Calculated properties

Q: What does PET-MAD-S 1.6 (machine-learned potential) give for triclinic Y₁₂Pb₂As₇Sb₇ [P1̄] (close pair)?
A: The interaction energy of the pair (negative for attraction) is 0.023 eV.

Q: What does MACE-MPA-0 (machine-learned potential) give for rhombohedral LiW₁₅ [R3̄m] (far pair)?
A: The interaction energy of the pair (negative for attraction) is -0.026 eV.